Simulation summary

| Compound | Symmetry | System | Method | Remark | Result |
|---|---|---|---|---|---|
| a-InGaO (In:Ga = 2:1) | - | O atom (bonded to 3 In and 1 Ga; 2.87 Å from the defect) at interstitial H (charge -1; as H on metal; nearest metals In at 1.8 Å, In at 2.2 Å, Ga at 2.3 Å, In at 2.6 Å and Ga at 3.5 Å) | LAK on r2SCAN geometries | such values missed their lab check; a learned potential made the glass; usually not the lowest form at this charge | ¹⁷O QCC (C_Q) 3.19 MHz |
| amorphous InGaZnO4 | - | Zn atom (neighbours O at 1.91, 1.95, 2.01 and 2.12 Å; nearest metal Ga at 3.06 Å; 6.27 Å from the defect) at an O vacancy (charge +1; the missing O was bonded to 2 Ga and 1 Zn; nearest metals Ga at 1.1 Å, Zn at 2.1 Å, Ga at 2.8 Å, Ga at 3.0 Å and Ga at 3.2 Å) | HSE06 on r2SCAN geometries | not checked against measurements; a learned potential made the glass; the isotropic part lacks core polarization; this form is never the stable one in HSE06 | zinc-67 isotropic hyperfine constant 6.9 MHz; ⁶⁷Zn hyperfine tensor eigenvalue closest to zero 6.4 MHz; intermediate-magnitude ⁶⁷Zn A-tensor principal component 6.6 MHz; principal ⁶⁷Zn hyperfine coupling constant of largest magnitude 7.6 MHz |
| β-Si₃N₄ | - | silicon-site vanadium, total magnetization (μB): 0 for q = +1, 1 for q = 0 | HSE | - | charge-state transition level (1+/0) referenced to the VBM 1.13 eV; charge-state transition level (1+/0) under the CBM 4.63 eV |
| bare Mo(110) | - | reaction InMe3 → InMe2* + Me* (dissociative adsorption), 1.12 nm² cell | RPBE//r2SCAN+rVV10 | not checked against measurements | reaction energy at the most stable site found, from separated reactants to product -1.52 eV |
| Si(100)-(2×1), with one Cl on each dimer atom | - | etch step Cl(g) → Cl (on its neighbour Si), with the surface's Ge-Si (the named bond) parted (the first reaction of Cl• near the Ge-Si dimer bond of (*Si)2(*SiCl)GeCl; Ge in place of the reacting Si atom), 1.18 nm² cell | r2SCAN+rVV10 | this method missed its lab check on barriers; another bond may react more easily; its electronic state is in doubt; semilocal DFT tends to lower or remove radicals' barriers; the etchant has already bound at the start; the path was followed in a higher electronic state; the saddle may be that of another motion; without the halogen atom's spin-orbit coupling | relative energy of the transition state, with the separated reactants as zero -1.04 eV |
| amorphous oxide with a metal composition of In:Ga:Zn = 1:3:6 | - | O atom (bonded to 1 In, 1 Ga and 1 Zn; 2.64 Å from the defect) at an O vacancy holding two H (charge 0; as two H on metals; the missing O was bonded to 1 In, 1 Ga and 1 Zn; nearest metals Ga at 2.2 Å, Zn at 2.2 Å, In at 2.3 Å, Zn at 3.3 Å and Zn at 3.5 Å) | r²SCAN | not checked against measurements; a learned potential made the glass; with the core hole its sign may differ | initial-state ΔBE(O 1s) vs. the O mean in the defect-free film -0.49 eV; O 1s binding energy shift without final-state effects, relative to the same atom in the absence of the defect 0.02 eV |
| Sb in place of one W atom in the top plane of the W(110) surface | - | - | r2SCAN+rVV10 on rescaled rev-vdW-DF2 geometries | the same calculation in rev-vdW-DF2 missed its lab check on pure metals | ΔE for host + SbH₃(g) → host with Sb in place of one W + 3/2 H₂(g) + W(s) -2.93 eV; segregation energy relative to the equivalent site 4.4 Å below the surface (negative if this site is favored) -3.70 eV |
| wurtzite-structure Al₀.₆₇Sc₀.₃₃N with 8.33% of its cation sites occupied by Y | - | (0001) film, ε_xx = ε_yy = -2%, single SQS cell (Al₂₈Sc₁₆Y₄N₄₈) | LDA | the same calculation in r2SCAN+rVV10 missed its lab check | ion-clamped dielectric constant perpendicular to c 5.65; ε_∞ parallel to c 5.83 |
| O-site vacancy at the (010)-plane 180° domain wall in Pca2₁ orthorhombic HfO₂ | - | wall without tetragonal-mode reversal or polar-layer shift, moving with O kept inside its metal tetrahedron, one q = +2 defect per 53 Å² of wall, located at (0.25, 0.25, 0.25) in the non-polar parent cell, 4-fold O site | PBEsol on r2SCAN+rVV10 geometries | not checked against measurements; the wall slides freely from some places; uncorrected for its images' field, which can attract the wall | overall barrier to wall passage through the defect, lower-barrier direction 0.992 eV; E_a for domain-wall motion past the defect (overall, hard direction) 0.992 eV |
| Sc₂Os₅B₄ | No. 55 | r2SCAN-relaxed structure, c < a < b | GGA-PBEsol | - | specific Sharvin conductance, (111) plane 0.165 ×10¹⁵ S/m² |
| zinc-blende SiGe | - | silicon-site cobalt, ordered compound, not a random alloy, M_tot(q = -1) = 2 μB, M_tot(q = -2) = 3 μB | DD-r2SCAN | such values missed their lab check | spectral width of the emission at T = 0 K (e⁻ capture, initial q = -1) 0.08 eV; emission FWHM at 0 K for hole capture in charge state -2 0.07 eV |
| antipolar Pbca-Hf₀.₅Zr₀.₅O₂ with 6.25% of the host cations replaced by dysprosium and 1.56% of the oxygen sites left vacant to compensate | - | 0 GPa, Hf₁₅Zr₁₅Dy₂O₆₃ quasirandom supercell, single configuration | HSE06 on r2SCAN+rVV10 geometries | not checked against measurements; 4f levels left out | ΔE_HOMO relative to the polar Pca2_1 phase, aligned at the anions -0.09 eV; ΔE_C relative to the polar Pca21 phase (aligned at the anions) 0.05 eV |
| the gas-phase dissociation Ge(O)H2⁻ → Ge(O)H⁻ + H | - | - | ωB97M-V//ωB97X-D3(BJ) | not checked against measurements | ΔE_diss(0 K) 1.76 eV |
| CCHCHCC* → CHCHCC* + C* on the Mo/N-terminated β-Mo₂N(001) surface | - | - | r2SCAN+rVV10//rev-vdW-DF2 | the same calculation in rev-vdW-DF2 missed its lab check | activation barrier relative to the adsorbed reactant 0.77 eV |
| amorphous Ga2O3 | - | O atom (neighbours Ga at 1.90 Å (which has 4 O), Ga at 1.93 Å (5 O), Ga at 1.93 Å (4 O)), defect-free, quenched sample 2 | LAK ΔSCF on r2SCAN geometries | not checked against measurements; a learned potential made the glass | O 1s XPS binding energy shift vs. the mean over O atoms in the defect-free film 0.40 eV |
| amorphous In-Ga-Zn oxide (In:Ga:Zn = 1:1:4) | - | O atom (bonded to 2 In, 1 Ga and 1 Zn; 3.99 Å from the defect) at an O vacancy (charge 0; the missing O was bonded to 1 Ga and 2 Zn; nearest metals Zn at 1.5 Å, Ga at 1.6 Å, Zn at 1.8 Å, Zn at 3.4 Å and In at 3.6 Å) | r²SCAN | such values missed their lab check; a learned potential made the glass | ¹⁷O QCC (C_Q) 3.50 MHz; quadrupolar asymmetry 0.54 |